First-principles data

crystal; system; functional; remark; indium 3d core-level binding energy minus its mean value in the film without defects [eV]
amorphous InGaZnO4; "In atom (with a share of the trapped electrons; neighbours O at 2.21, 2.25, 2.26 and 2.28 Å; nearest metal In at 2.83 Å; 1.59 Å from the defect) at an O vacancy holding one H (charge -1; as H on metal; the missing O was bonded to 3 In and 1 Ga; nearest metals In at 1.6 Å, In at 1.8 Å, In at 2.2 Å, Zn at 3.5 Å and Ga at 3.6 Å)"; HSE06 ΔSCF on r²SCAN geometries; "not checked against measurements; a learned potential made the glass; metals trap two of the electrons, and in HSE06 such forms are almost never as stable as charge +1; without the cell's charged background, about 0.2 eV higher per unit of positive charge"; -0.14